Calculated properties

Cs₃NaU₃S₈ (space group R-3m, rhombohedral) / r²SCAN+rVV10 / electrons per atom (filled shells, Cs 5p) 6.0 / band centre from the valence band top (filled shells, Cs 5p) -9.35 eV / electrons per atom (filled shells, U 6d) 2.3 / electrons per atom (filled shells, U 5f) 2.9 / band centre from the valence band top (filled shells, U 5f) -0.96 eV / electrons per atom (filled shells, S 3p) 4.7
YbHgSn (space group P6₃mc, hexagonal) / DFT-r2SCAN / electrons per atom (filled shells, Yb 5d) 2.0 / band centre from the Fermi level (filled shells, Yb 5d) -3.99 eV / electrons per atom (filled shells, Yb 4f) 13.8 / band centre from the Fermi level (filled shells, Yb 4f) -0.40 eV / electrons per atom (filled shells, Hg 5d) 9.8 / band centre from the Fermi level (filled shells, Hg 5d) -8.32 eV
Cs2UOBr5 (space group I4mm) / r²SCAN+U / electrons per atom (filled shells, Cs 5p) 6.0 / band centre from the valence band top (filled shells, Cs 5p) -7.01 eV / electrons per atom (filled shells, U 6d) 1.9 / band centre from the valence band top (filled shells, U 6d) -2.65 eV / electrons per atom (filled shells, U 5f) 2.7 / band centre from the valence band top (filled shells, U 5f) -0.98 eV
Y5V2O12 (space group C2/m) / r²SCAN+U / electrons per atom (filled shells, Y 4d) 1.1 / band centre from the valence band top (filled shells, Y 4d) -3.14 eV / electrons per atom (filled shells, V 3d) 2.9 / band centre from the valence band top (filled shells, V 3d) -4.13 eV / electrons per atom (filled shells, O 2p) 4.9 / band centre from the valence band top (filled shells, O 2p) -2.85 eV
Mg₁₁Cu₄In₉ (space group Cmmm, orthorhombic) / DFT-r2SCAN / electrons per atom (filled shells, Cu 3d) 9.8 / band centre from the Fermi level (filled shells, Cu 3d) -3.43 eV / electrons per atom (filled shells, In 5s) 1.5 / band centre from the Fermi level (filled shells, In 5s) -5.59 eV / electrons per atom (filled shells, In 5p) 2.9 / band centre from the Fermi level (filled shells, In 5p) -3.00 eV
TbNi(SO4)(OH)3 (space group Pnma) / r²SCAN+U / electrons per atom (filled shells, Tb 5d) 1.1 / band centre from the valence band top (filled shells, Tb 5d) -4.02 eV / electrons per atom (filled shells, Ni 3d) 8.2 / band centre from the valence band top (filled shells, Ni 3d) -2.25 eV / electrons per atom (filled shells, H 1s) 0.3 / band centre from the valence band top (filled shells, H 1s) -6.12 eV
WNi₂Ru (space group P4/mmm, tetragonal) / DFT-r2SCAN / electrons per atom (filled shells, W 5d) 4.9 / band centre from the Fermi level (filled shells, W 5d) -3.96 eV / electrons per atom (filled shells, Ni 3d) 8.8 / band centre from the Fermi level (filled shells, Ni 3d) -2.47 eV / electrons per atom (filled shells, Ru 4d) 7.4 / band centre from the Fermi level (filled shells, Ru 4d) -3.50 eV
Sr₂LaPaS₆ (space group R3, rhombohedral) / r²SCAN+rVV10 / electrons per atom (filled shells, La 5d) 1.8 / electrons per atom (filled shells, La 4f) 0.2 / band centre from the valence band top (filled shells, La 4f) -0.77 eV / electrons per atom (filled shells, Pa 6d) 2.8 / electrons per atom (filled shells, Pa 5f) 1.7 / band centre from the valence band top (filled shells, Pa 5f) -0.79 eV
C26H28N6O4S2 (space group P-1) / r²SCAN+rVV10 / electrons per atom (filled shells, C 2p) 2.7 / band centre from the valence band top (filled shells, C 2p) -4.88 eV / electrons per atom (filled shells, H 1s) 0.7 / band centre from the valence band top (filled shells, H 1s) -5.63 eV / electrons per atom (filled shells, O 2p) 4.7 / band centre from the valence band top (filled shells, O 2p) -2.85 eV
Cu₂RhSn (space group P4/mmm, tetragonal) / DFT-r2SCAN / electrons per atom (filled shells, Cu 3d) 9.7 / band centre from the Fermi level (filled shells, Cu 3d) -3.36 eV / electrons per atom (filled shells, Rh 4d) 8.6 / band centre from the Fermi level (filled shells, Rh 4d) -2.76 eV / electrons per atom (filled shells, Sn 5s) 1.4 / band centre from the Fermi level (filled shells, Sn 5s) -8.63 eV
CsRbSnSe2S (space group C2/m) / r²SCAN+rVV10 / electrons per atom (filled shells, Sn 5p) 2.1 / electrons per atom (filled shells, Se 4p) 4.9 / band centre from the valence band top (filled shells, Se 4p) -0.85 eV / electrons per atom (filled shells, S 3p) 4.8 / band centre from the valence band top (filled shells, S 3p) -2.07 eV
CoInF₅ (space group C2/c, monoclinic) / r²SCAN+U / electrons per atom (filled shells, F 2p) 5.6 / band centre from the valence band top (filled shells, F 2p) -3.88 eV
Mg₂AgAu₅ (space group Pbam, orthorhombic) / DFT-r2SCAN / electrons per atom (filled shells, Ag 4d) 9.9 / band centre from the Fermi level (filled shells, Ag 4d) -5.07 eV / electrons per atom (filled shells, Au 5d) 9.8 / band centre from the Fermi level (filled shells, Au 5d) -4.82 eV
MgTa₄Pt₅ (space group P4/mmm, tetragonal) / DFT-r2SCAN / electrons per atom (filled shells, Ta 5d) 4.0 / band centre from the Fermi level (filled shells, Ta 5d) -2.86 eV / electrons per atom (filled shells, Pt 5d) 8.9 / band centre from the Fermi level (filled shells, Pt 5d) -4.33 eV
Y₄MgZn₂Ga (space group R-3m, rhombohedral) / DFT-r2SCAN / electrons per atom (filled shells, Ga 4p) 2.7 / band centre from the Fermi level (filled shells, Ga 4p) -1.68 eV
Au₄Al₂Sn (space group R-3m, rhombohedral) / DFT-r2SCAN / electrons per atom (filled shells, Au 5d) 9.6 / band centre from the Fermi level (filled shells, Au 5d) -5.24 eV / electrons per atom (filled shells, Al 3p) 2.4 / band centre from the Fermi level (filled shells, Al 3p) -4.68 eV / electrons per atom (filled shells, Sn 5s) 1.6 / band centre from the Fermi level (filled shells, Sn 5s) -7.13 eV
Na₂Cr₂TiTe₆ (space group C2/m, monoclinic) / r²SCAN+rVV10 / electrons per atom (filled shells, Cr 3d) 4.8 / band centre from the Fermi level (filled shells, Cr 3d) -2.59 eV / electrons per atom (filled shells, Ti 3d) 2.7 / band centre from the Fermi level (filled shells, Ti 3d) -2.81 eV / electrons per atom (filled shells, Te 5s) 1.8 / band centre from the Fermi level (filled shells, Te 5s) -11.43 eV
Cu₅Au₅In₂ (space group C2/m, monoclinic) / DFT-r2SCAN / electrons per atom (filled shells, Cu 3d) 9.8 / band centre from the Fermi level (filled shells, Cu 3d) -2.67 eV / electrons per atom (filled shells, Au 5d) 9.7 / band centre from the Fermi level (filled shells, Au 5d) -5.02 eV / electrons per atom (filled shells, In 5s) 1.3 / band centre from the Fermi level (filled shells, In 5s) -6.28 eV
ErAuSn (space group P6₃mc, hexagonal) / DFT-r2SCAN / electrons per atom (filled shells, Sn 5p) 3.2 / band centre from the Fermi level (filled shells, Sn 5p) -3.41 eV
YbFe₂P₂ (space group I4/mmm, tetragonal) / DFT-r2SCAN / electrons per atom (filled shells, Yb 5d) 2.2 / electrons per atom (filled shells, Yb 4f) 13.7 / band centre from the Fermi level (filled shells, Yb 4f) -0.45 eV / electrons per atom (filled shells, Fe 3d) 7.1 / band centre from the Fermi level (filled shells, Fe 3d) -2.11 eV / electrons per atom (filled shells, P 3p) 3.5
Rb₂NiBr₆ (space group Fm-3m, cubic) / r²SCAN+U+rVV10 / electrons per atom (filled shells, Rb 4p) 6.0 / band centre from the Fermi level (filled shells, Rb 4p) -9.20 eV / electrons per atom (filled shells, Ni 3d) 8.4 / band centre from the Fermi level (filled shells, Ni 3d) -3.49 eV / electrons per atom (filled shells, Br 4p) 5.4 / band centre from the Fermi level (filled shells, Br 4p) -1.64 eV
Sr₂MgPt₃Ga₄ (space group P-4m2, tetragonal) / DFT-r2SCAN / electrons per atom (filled shells, Pt 5d) 9.1 / band centre from the Fermi level (filled shells, Pt 5d) -3.41 eV / electrons per atom (filled shells, Ga 4s) 1.4 / band centre from the Fermi level (filled shells, Ga 4s) -6.49 eV / electrons per atom (filled shells, Ga 4p) 2.4 / band centre from the Fermi level (filled shells, Ga 4p) -2.83 eV
ScFeZn₄ (space group F-43m, cubic) / DFT-r2SCAN / electrons per atom (filled shells, Sc 3d) 2.3 / band centre from the Fermi level (filled shells, Sc 3d) -1.88 eV / electrons per atom (filled shells, Fe 3d) 6.8 / band centre from the Fermi level (filled shells, Fe 3d) -2.41 eV / electrons per atom (filled shells, Zn 3d) 10 / band centre from the Fermi level (filled shells, Zn 3d) -7.80 eV
BiCuNpO₆ (space group Cc, monoclinic) / r²SCAN+U / electrons per atom (filled shells, Np 6d) 1.7 / band centre from the valence band top (filled shells, Np 6d) -4.28 eV / electrons per atom (filled shells, Np 5f) 3.5 / band centre from the valence band top (filled shells, Np 5f) -2.65 eV / electrons per atom (filled shells, O 2p) 4.7 / band centre from the valence band top (filled shells, O 2p) -2.99 eV
Ga8BiAs7 (space group F-43m) / DFT-r2SCAN / electrons per atom (filled shells, Ga 4s) 1.1 / band centre from the valence band top (filled shells, Ga 4s) -7.11 eV / electrons per atom (filled shells, Ga 4p) 1.9 / electrons per atom (filled shells, Bi 6s) 1.5 / band centre from the valence band top (filled shells, Bi 6s) -10.92 eV / electrons per atom (filled shells, Bi 6p) 3.4
Sc₂CoPtC (space group P4/mmm, tetragonal) / DFT-r2SCAN / electrons per atom (filled shells, C 2p) 3.6 / band centre from the Fermi level (filled shells, C 2p) -3.71 eV
RbCrP2O5S2 (space group C2) / DFT-r2SCAN / electrons per atom (filled shells, Rb 4p) 6.0 / band centre from the valence band top (filled shells, Rb 4p) -9.68 eV / electrons per atom (filled shells, Cr 3d) 4.2 / band centre from the valence band top (filled shells, Cr 3d) -1.74 eV / electrons per atom (filled shells, P 3p) 1.2 / band centre from the valence band top (filled shells, P 3p) -6.04 eV
YHfPt (space group P4/nmm, tetragonal) / DFT-r2SCAN / electrons per atom (filled shells, Y 4d) 2.0 / band centre from the Fermi level (filled shells, Y 4d) -1.54 eV / electrons per atom (filled shells, Hf 5d) 3.1 / band centre from the Fermi level (filled shells, Hf 5d) -2.42 eV / electrons per atom (filled shells, Pt 5d) 8.8 / band centre from the Fermi level (filled shells, Pt 5d) -4.02 eV
Rh2ZnIn2 (space group Immm) / DFT-r2SCAN / electrons per atom (filled shells, In 5p) 2.1 / band centre from the Fermi level (filled shells, In 5p) -3.55 eV
La₄AgZn₃ (space group P4/mmm, tetragonal) / DFT-r2SCAN / electrons per atom (filled shells, La 5d) 2.6 / band centre from the Fermi level (filled shells, La 5d) -1.56 eV / electrons per atom (filled shells, La 4f) 0.2 / band centre from the Fermi level (filled shells, La 4f) -1.05 eV / electrons per atom (filled shells, Ag 4d) 9.7 / band centre from the Fermi level (filled shells, Ag 4d) -5.04 eV
Cs2PdAuO4 (space group Amm2) / DFT-r2SCAN / electrons per atom (filled shells, O 2p) 5.0 / band centre from the valence band top (filled shells, O 2p) -3.11 eV
Mg₄In₄Ga (space group I4/mmm, tetragonal) / DFT-r2SCAN / electrons per atom (filled shells, Ga 4p) 2.7 / band centre from the Fermi level (filled shells, Ga 4p) -3.08 eV